DFT results

[LDA on r2SCAN+rVV10 geometries] free-standing (101) slab of tetragonal (P42/nmc) ZrO2 with 6 cation layers, indexed on a 3.6 × 3.6 × 5.2 Å cell, with 2 H2O taken up on each face, doped with 1 Ti for Zr per 45 Å² cell, dopants in the outermost cation layer (remark: not checked against measurements; sensitive to the arrangement of H): ΔE_vac(doped) − ΔE_vac(undoped) with ΔE_vac taken as dopant-side face minus far face = 0.24 eV
[PBEsol on r2SCAN+rVV10 geometries] free-standing (-111) slab of monoclinic (P21/c) Hf0.5Zr0.5O2 with 6 cation layers, Hf and Zr in alternate planes, with 2 H2O taken up on each face, doped with 1 La for Hf and 1 interstitial H per 44 Å² cell, dopants in the middle layers (remark: not checked against measurements; sensitive to the arrangement of H; its sign can depend on which middle layer the dopants took): change with doping in E_vac(high) − E_vac(low), with high and low denoting the faces as ranked before doping = -0.63 eV
[r2SCAN on r2SCAN+rVV10 geometries] freestanding (010)-oriented HfO2 thin film 6 cation layers thick, cut from the ferroelectric orthorhombic Pca2_1 phase, polar axis along c, 2×1 cell, no passivation, 2 Hf replaced by Al with 1 vacant O site(s) per 53 Å² cell, dopants in the middle layers (remark: not checked against measurements; the doped film is only metastable; its sign can depend on which middle layer the dopants took): change with doping in E_vac(high) − E_vac(low), with high and low denoting the faces as ranked before doping = 0.25 eV
[PBEsol on r2SCAN+rVV10 geometries] freestanding (111)-oriented Hf0.5Zr0.5O2 thin film 6 cation layers thick, cut from the ferroelectric orthorhombic Pca2_1 phase, polar axis c, Hf and Zr in alternate planes, with 1 × (OH⁻ added on the positive face and H⁺ added on the negative face), doped with 2 N for O and 1 O vacancy per 45 Å² cell, dopants in the outermost cation layer at the polarization's negative face (remark: not checked against measurements; includes a lasting rearrangement of the host; sensitive to the arrangement of H): E_vac offset change vs. undoped film (P+ face minus P− face) = -0.28 eV
[LDA on r2SCAN+rVV10 geometries] free-standing (101) slab of tetragonal (P42/nmc) ZrO2 with 6 cation layers, indexed on a 3.6 × 3.6 × 5.2 Å cell, with 2 H2O taken up on each face, doped with 2 La for Zr and 1 O vacancy per 45 Å² cell, dopants in the second cation layer (remark: not checked against measurements; includes a lasting rearrangement of the host; sensitive to the arrangement of H): ΔE_vac(doped) − ΔE_vac(undoped) with ΔE_vac taken as dopant-side face minus far face = -0.58 eV
[PBEsol on r2SCAN+rVV10 geometries] freestanding (001)-oriented ZrO2 thin film 6 cation layers thick, cut from the ferroelectric orthorhombic Pca2_1 phase, c-axis polarization, (1×2) surface cell, passivated with 2 OH⁻ at the positive polar face and 2 H⁺ at the negative polar face, 1 Nb on Zr sites plus 1 N on O sites in a 53 Å² cell, dopants in the top cation layer at the positive polar face (remark: not checked against measurements; includes a lasting rearrangement of the host; sensitive to the arrangement of H): E_vac offset change vs. undoped film (P+ face minus P− face) = -0.17 eV
[PBEsol on r2SCAN+rVV10 geometries] free-standing (101) slab of tetragonal (P42/nmc) Hf0.5Zr0.5O2 with 6 cation layers, indexed on a 3.6 × 3.6 × 5.2 Å cell, Hf and Zr in alternate planes, with 2 H2O taken up on each face, doped with 1 Ti for Hf per 45 Å² cell, dopants in the middle layers (remark: not checked against measurements; the doped film is only metastable; sensitive to the arrangement of H; its sign can depend on which middle layer the dopants took): change with doping in E_vac(high) − E_vac(low), with high and low denoting the faces as ranked before doping = -0.02 eV